According to r2SCAN+rVV10 with HSE06 band edges, potassium antimonide (0001) (P6_3/mmc) on AgYTe2(001) (P-42_1m) has a VBO (K3Sb − AgYTe2) of 0.85 eV and a CBO (K3Sb − AgYTe2) of 0.28 eV.
At the r2SCAN+rVV10 level, praseodymium bromide (10-10) (P6_3/m)/thorium(IV) nitride (0001) (R-3m) shows a work of separation (WoS) of 0.24 J m⁻², a shortest interfacial contact distance of 3.08 Å and a potential step due to the interface dipole of -0.16 eV.
At the HSE06 hybrid DFT level, Sn_Ge at the GeO2/Ge(001) heterointerface (2D concentration of 1.55×10¹⁴ atoms per cm²) (remark: an idealized interface; this method failed its lab check) shows a dopant segregation energy (interface minus Ge bulk) of -0.07 eV and an electron potential energy step due to the dopant, GeO2 side minus Ge side of 0.01 eV.
At the r2SCAN+rVV10 level, lanthanum disilicate (001) (P2_1/c)/cadmium cyanamide (01-12) (R-3m) shows a work of separation (WoS) of 0.81 J m⁻², a shortest interfacial contact distance of 2.18 Å and a potential step due to the interface dipole of 0.30 eV.
At the r2SCAN+rVV10 level, I4/m Zr5Te4(110) on R3m InGaZnO4(11-20) (remark: this method failed a lab check: work of separation) shows a work of separation (WoS) of 1.29 J m⁻².
According to dielectric-dependent PBE0, a-Ta0.9Er0.1O2.4 on a gallium nitride substrate (remark: a learned potential made the glass; 4f levels left out) has a calculated E_g (insulator) of 5.622 eV.
According to r2SCAN+rVV10 with HSE06 band edges, a film of Ag3Sn(100) (Pmmn) on strontium pyroborate (100) (P2_1/c) (remark: this method failed a lab check: a barrier's change between two metals on one substrate) has an n-type Schottky barrier of 2.78 eV and a p-type Schottky barrier of 3.39 eV.
According to r2SCAN+rVV10 with HSE06 band edges, F-43m ScAuSn(110) on I-42d AgAlSe2(101) has a VBO (ScAuSn − AgAlSe2) of 1.62 eV and a CBO (ScAuSn − AgAlSe2) of -0.53 eV.
At the r2SCAN+rVV10 with HSE06 band edges level, Ca3VN3(001) (Cmcm) on manganese dioxide (101) (P4_2/mnm) shows a VBO (Ca3VN3 − MnO2) of 0.79 eV and a CBO (Ca3VN3 − MnO2) of 0.93 eV.
According to r2SCAN+rVV10, zirconium silicon selenide (001) (P4/nmm)/lanthanum oxytelluride (102) (I4/mmm) (remark: this method failed a lab check: work of separation) has a work of separation (WoS) of 0.39 J m⁻².
At the r2SCAN+rVV10 level, BaPdS2(110) (Cmcm)/gallium oxide (100) (C2/m) shows a work of separation (WoS) of 0.55 J m⁻², a shortest interfacial contact distance of 2.96 Å and a potential step due to the interface dipole of -0.59 eV.
At the r2SCAN+rVV10 with HSE06 band edges level, indium antimonide (110) (F-43m) on molybdenum trioxide (100) (Pnma) shows a VBO (InSb − MoO3) of 2.97 eV.
According to r2SCAN+rVV10, a platinum(001) coating on tungsten trioxide (001) has a metal–substrate distance of 1.43 Å.
According to r2SCAN+rVV10, calcium fluoride (111) (Fm-3m)/silver(111) (Fm-3m) (remark: this method missed its lab check) has a cross-plane DC dielectric constant of the film of 6.89.
At the r2SCAN+rVV10 with HSE06 band edges level, Cmc21 Rb2Se3(010) on R-3m NaInS2(10-14) shows a VBO (Rb2Se3 − NaInS2) of 1.28 eV and a CBO (Rb2Se3 − NaInS2) of 0.02 eV.
According to r2SCAN+rVV10 with HSE06 band edges, Te2SO7(110) (Pmn2_1) on lead(II) oxide (100) (Pbcm) has a VBO (Te2SO7 − PbO) of -2.15 eV and a CBO (Te2SO7 − PbO) of -0.22 eV.
According to r2SCAN+rVV10 with HSE06 band edges, a niobium(110) coating on diamond-type carbon(110) has an n-type Schottky barrier of 4.18 eV.
According to r2SCAN+rVV10 with HSE06 band edges, zinc thioaluminate (111) (Fd-3m) on molybdenum trioxide (100) (Pnma) has a VBO (ZnAl2S4 − MoO3) of 2.30 eV and a CBO (ZnAl2S4 − MoO3) of 2.51 eV.
According to a dielectric-dependent hybrid + spin-orbit coupling, the calcium hafnate/LaGa0.5In0.5O3 heterojunction, strained to K0.5Ag0.5TaO3 (001) (remark: this method failed a lab check: barrier for electrons) has a CBO (LaGa0.5In0.5O3 − CaHfO3) of -0.910 eV.
At the r2SCAN with hybrid band edges level, a-Al0.7Y0.3O0.91N0.39 on a 4H-SiC substrate (remark: a learned potential made the glass) shows a VBO (4H-SiC − Al0.7Y0.3O0.91N0.39) of 1.354 eV.
At the r2SCAN+rVV10 level, BiS2 (2L) shows a reversible work of separation per unit interface area of 0.373 J m⁻², an in-plane interlayer spring constant per unit area (k_∥) of 19.8 GPa/nm and an interlayer gap between outermost atomic planes of 1.800 Å.
According to r2SCAN+rVV10, sodium sulfide (111) (Fm-3m)/Ag2BaS2(0001) (P-3m1) has a work of separation (WoS) of 0.89 J m⁻², a shortest interfacial contact distance of 2.66 Å and a potential step due to the interface dipole of -2.36 eV.
At the r2SCAN+rVV10 level, R-3m Ti5Al2C3(0001) on Fm-3m MgSe(100) shows a shortest interfacial contact distance of 2.70 Å and a potential step due to the interface dipole of 2.17 eV.
According to r2SCAN+rVV10 with HSE06 band edges, W(110) on LiF(110) (rock salt structure) has an n-type Schottky barrier of 5.20 eV.